[optB86b-vdW] bilayer of H-WSTe (Te-W-S from the bottom) on MoSe2 in AbA AcA stacking, bottom-up stacking notation, uppercase anions, strained into a commensurate 1×1 cell (remark: not checked against measurements): potential step ΔV (upper minus lower vacuum) = -1309.0 mV
[transition-state theory on ωB97M-V//r²SCAN+rVV10] SiOCH, modeled as methylated amorphous SiO2 with 2.8 Si-CH3 and 1.4 OH per nm², reaction EtOH → OEt* + H* (by O-H scission, opening one of the surface's Si-O bonds; EtOH = ethanol), 1.45 nm² slab cell, gas phase at 10 Pa (remark: r2SCAN+rVV10 missed its lab check on sticking probabilities; one patch of a glass that a learned potential made; the slab may have a lower form): activation energy of the reaction from the adsorbed state, from the local Arrhenius slope at 250 °C = 0.87 eV, log10 of the forward rate constant from the adsorbed state (s⁻¹) at 250 °C = 3.3, log10 k_r (reverse reaction, k_r in s⁻¹) at 250 °C = 3.2, log10 of the one-way (forward) rate per site in s⁻¹ at 250 °C, with no reverse reaction = -2.3
[ωB97M-V//ωB97X-D3(BJ)] the gas-phase dissociative ionization e⁻ + RhCp(NMe3) → RhCp + NMe3⁺ + 2 e⁻ (remark: not checked against measurements): thermochemical threshold E_th(0 K) = 8.83 eV
[r²SCAN+rVV10] bare Cu(111), reaction SiH3(NiPr2) → SiH2(NiPr2)* + H* (SiH3(NiPr2) = (diisopropylamino)silane) at a full inhibitor layer of butanethiol (bound by BuSH → C4H9S* + ½ H2; 6.1 per nm²), less one molecule per cell,, 1.48 nm² cell (remark: not checked against measurements): transition-state level, with the zero of energy at the separated reactants = 1.21 eV, activation energy from the adsorbed state = 1.74 eV, reaction energy before product desorption, relative to the separated reactants = 0.75 eV
[ωB97X-D3(BJ)] gaseous Ni(CO)3(OH2)⁺, doublet, cation of: aquatricarbonylnickel: Hirshfeld charge q(Ni) = 0.18 e, q_Hirshfeld per CO ligand = 0.18 e, Hirshfeld charge on the aqua ligand = 0.27 e, Hirshfeld spin density on Ni = 0.93, Hirshfeld spin population on each CO ligand = 0.01, Hirshfeld spin population on the aqua ligand = 0.03
[DD-PBE0] Cl_i defect in amorphous In-Ga-Zn oxide, cation ratio In:Ga:Zn = 3:1:1, for E_F at the CB minimum and ½Cl2 as the reservoir, at the position where Cl settles at charge -1 as chloride, with bond distances of 2.36 Å to Zn and of 2.60 and 2.62 Å to In (remark: a learned potential made the glass; not checked against measurements; one site in one model; includes a lasting rearrangement of the glass): formation energy at charge -1 = -1.22 eV
[LDA on r²SCAN geometries] indium arsenide in F-43m, antiphase boundary with (110) as its boundary plane, translated parallel to the fault from the ideal position, compressed 3% perpendicular to it at constant stress, mechanical work included (remark: not checked against measurements): planar fault energy = 379 mJ/m²
[r²SCAN] V_O–H complex with a single H in low-density a-InGaZnO4 (density 5.24 g/cm³), Zn-bound H in charge state -1, bond length 1.60 Å, min. H···O separation 2.89 Å (remark: a learned potential made the glass; this method's wavenumbers just missed their lab check): highest hydrogen mode frequency, harmonic = 1551 1/cm, Bader charge of H = -0.46 e
[ωB97M-V//ωB97X-D3(BJ)] the gas-phase dissociation TeHI⁻ → TeH⁻ + I (remark: not checked against measurements): dissociation energy at 0 K = 1.45 eV
[PBE0-D3(BJ)/SMD//B3LYP-D4] aqueous cleavage of the B-O bond of B(OH)2-OSi(OH)3 (a cluster model of borosilicate glass) by two HF, 3 extra explicit H2O, [preassociated etchant] = 1 M, associative mechanism (remark: this method missed its lab check): Gibbs energy change ΔG for forming the prereaction complex from the separated reactants at 25 °C = 16.0 kJ mol⁻¹, free energy of TS1 (B–F formation with H transfer) relative to the isolated reactants at 25 °C = 47.3 kJ mol⁻¹, relative Gibbs energy of intermediate 1 (adduct, 25 °C, separated reactants = 0) = 12.0 kJ mol⁻¹, G(TS2) − G(separated reactants) for H transfer at 25 °C = 25.7 kJ mol⁻¹, G_rel of intermediate 2 (adduct, 25 °C, reference: reactants at infinite separation) = 9.6 kJ mol⁻¹, ΔG‡(TS3) relative to separated reactants (B–O scission + 3 H transfers, 25 °C) = 44.0 kJ mol⁻¹
[HSE06 + Boltzmann transport with a constant relaxation time] WAl5 in P6322, r²SCAN geometry (remark: the same calculation in r2SCAN missed its lab check on Hall coefficients for a constant mean free path): ordinary R_H at 295 K (H ∥ a, low-field limit, negative if electron-like) = -4.05 ×10⁻¹⁰ m³/C, ordinary Hall coefficient R_0 in the low-field limit (T = 295 K, H ∥ c, negative for electrons) = -1.09 ×10⁻¹⁰ m³/C, low-field ordinary Hall constant at 295 K, averaged over field directions (positive if hole-like) = -3.07 ×10⁻¹⁰ m³/C
[rev-vdW-DF2] CHCCHCHC* fragmentation step giving CCHCHC* + CH* on an Ru(10-11) slab (remark: this method missed its lab check): transition-state energy relative to the adsorbed reactant = 0.57 eV
[r²SCAN] CsCl-type ruthenium aluminide, Mo-on-Ru substitution (Mo(Ru)) (remark: not checked against measurements): diagonal component of the isotropic elastic dipole tensor, P_11 = P_22 = P_33 (positive for lattice expansion) = 5.6 eV
[r²SCAN+rVV10] otherwise H-covered Si(110), band of the Si-H stretch of SiH bonded to three Si (2 modes per cell) at the reacting site before the step BH3(g) → BH2* + H* (at two bonded surface atoms (bare Si and bare Si)), 1.3 nm² cell: lowest harmonic frequency in the band = 2132 1/cm, highest harmonic frequency in the band = 2141 1/cm, ν̃_harm (E ⊥ surface) = 2140 1/cm, harmonic vibrational wavenumber for polarisation in the surface plane = 2135 1/cm
[ωB97M-V//ωB97X-D3(BJ)] the gas-phase dissociative ionization e⁻ + IF3 → IF2 + F⁺ + 2 e⁻ (remark: not checked against measurements): thermochemical threshold E_th(0 K) = 20.40 eV
[HSE06 ΔSCF on r²SCAN geometries] amorphous In-Ga-Zn-O (In:Ga:Zn = 2:1:1), metal atom (of those within 4 Å) whose 1s level changes most at an O vacancy (charge +2) (remark: not checked against measurements; a learned potential made the glass; without the cell's charged background, about 0.2 eV higher per unit of positive charge; some sites aren't minima in HSE06; most sites include a lasting rearrangement of the glass): Zn 2p ⟨ΔE_b⟩ over 9 Zn sites (zero at the mean Zn binding energy of the film without defects) = 0.33 eV, Zn 2p XPS binding-energy shift from the element's average in the defect-free film (lowest of 9 sites occupied by Zn) = 0.13 eV, Zn 2p core-level binding energy shift relative to the Zn average in the defect-free film (maximum over 9 sites where the atom is Zn) = 0.61 eV